Simulation summary

crystal, symmetry, case, theory, remark, result, observed
BrILi2, Cm, -, HSE06, -, formation enthalpy -1.57 eV/atom, -
MgPtIn, I4mm, "(100) surface, 15.6 Å film", HSE06, -, theoretical E_gap 0.00 eV, -
Cd2STe, R3m, "(11-20) surface, 8.7 Å film", LDA, -, electron affinity χ 4.48 eV, -
CaNi9Sr2, R3m, -, SevenNet-l3i5 (machine-learned potential), -, formation enthalpy -0.09 eV/atom, -
AuMn2S4, Fd-3m, "Mn_Au⁰, 28-atom cell, from the pure elements", PET-OMat-S (machine-learned potential), -, E_form -0.87 eV, -
Al2As3Ga, Cmc21, -, r2SCAN, -, formation enthalpy -0.56 eV/atom, -
Cd6O8Sn, Fm-3m, "H_i⁰, 30-atom cell, from the pure elements", HSE06, doubtful: it includes the strain energy of another functional's geometry, E_form 0.25 eV, -
AgCaF3, R3c, -, PBEsol, -, lowest optical phonon frequency at Γ (imaginary shown as negative) 54.09 1/cm, -
Pd7SnGe2, I4/mmm, "(100) surface, 6.0 Å film", r2SCAN, -, work function Φ 4.56 eV, -
Pt7V, I4/mmm, -, HSE06, doubtful: it includes the strain energy of another functional's geometry, formation enthalpy -0.38 eV/atom, -
Rh4NiPt3Ge4, P-43m, -, HSE06, -, formation enthalpy -0.59 eV/atom, -
Ge11SiSn4, P3m1, "V_Ge⁰ (site 6 of 11), 48-atom cell", BEEF-vdW, -, N(E) within ~0.4 eV of EF 0.173 states/eV per atom, -
B4HfIr3, P63/m, "Ir_Hf⁰, 32-atom cell, from the pure elements", HSE06, doubtful: it includes the strain energy of another functional's geometry, E_form 4.34 eV, -
Ba2MgBi2, Cmc21, -, PBEsol, -, mean atomic volume 38.9 Å³ per atom, -
Ag6Mo2O7F3Cl, P3m1, "H substituting for O (site 2 of 3), 1 in 14", HSE06, -, theoretical highest occupied to lowest unoccupied eigenvalue gap 2.166 eV; net μ_spin per cell 1 Bohr magnetons; maximum spin magnetic moment on a single atom 0.482 Bohr magnetons, -
Te4Ti3, -, "(110)-oriented film, about 7 Å thick, with S for the outermost Te", HSE06, -, net magnetization 0.29 μB per atom, -
AlMo3V3, P-1, -, MACE-MPA-0 (machine-learned potential), without LO-TO splitting, highest Γ-point phonon frequency 346 1/cm, -
Co2Fe11Ni2Pt, P4/mmm, middle pair, PBEsol, -, minimum distance between the two nickel atoms 4.013 angstrom, -
(110)-oriented MgMnPtRh surface, F-43m, 4.3 Å film, TASK, -, net magnetization 1.10 μB per atom, -
Hg2Zn3S5, Imm2, -, PET-OMat-S (machine-learned potential), -, mean atomic volume 22.6 Å³ per atom, -
manganese aluminum (MnAl), Pm-3m, -, optB86b-vdW, -, N(E) within ~0.2 eV of EF 1.193 states/eV per atom; average vF 2.308 10⁵ m/s; electron spin polarization in an energy window around EF -63.75 %; maximum spin magnetic moment on a single atom 1.988 Bohr magnetons, "MnAl (τ, P4/mmm): ordered moment = 1.94 μB (for Mn)"
S5Sn4, I4/m, -, PBEsol, -, mean atomic volume 23.8 Å³ per atom, -
B2 ruthenium monosilicide, -, -, HSEsol, -, N(E) within ~0.4 eV of EF 0.101 states/eV per atom, -
RbKAuAs, Ama2, "Zn substituting for Au, 1 in 8", r2SCAN, doubtful, net μ_spin per cell 0.250 Bohr magnetons; maximum spin magnetic moment on a single atom 0.013 Bohr magnetons, -
In3Te2, -, "(11-20)-oriented film, about 9 Å thick, with Sc for the outermost In", PBEsol, -, electron affinity χ 3.75 eV, -
(100)-oriented MoNi2Pt surface, I4/mmm, 7.5 Å film, r2SCAN, -, work function Φ 4.97 eV, -
SnTaNbO6, Cm, "(010) surface, 7.7 Å film", HSE06, -, electron affinity χ 3.04 eV, -
Mg7Sc, I4/mmm, "Sc_Mg⁰ (next to 10 Mg and 2 Sc), 72-atom cell, Mg-rich", vdW-DF-cx, doubtful: it includes the strain energy of another functional's geometry, E_form 0.38 eV, -
GeS4Si, I41/a, -, MACE-MPA-0+D3(BJ) (machine-learned potential), -, mean atomic volume 21.3 Å³ per atom, -
Mn2FeGeN, I4/mcm, "Si substituting for Ge, 1 in 8", PBEsol, -, N(E) within ~0.4 eV of EF 0.986 states/eV per atom; electron spin polarization in an energy window around EF -4.72 %; maximum spin magnetic moment on a single atom 0.486 Bohr magnetons, -
"lead(II,IV) oxide (Pb3O4)", Pbam, "Te_Pb (site 1 of 2), 8.33% Te", HSE06, -, a-axis length 7.246 angstrom; cell parameter along the b axis 10.08 angstrom; c 3.469 angstrom; ⟨d⟩ from the doped site to its 6 NNs 2.290 angstrom; lattice volume change on a per-atom basis 3.662 %, -
B2LaOs2, Fddd, "Xe_i⁰, 30-atom cell", r2SCAN+SOC, -, N(E) within ~0.4 eV of EF 0.322 states/eV per atom, -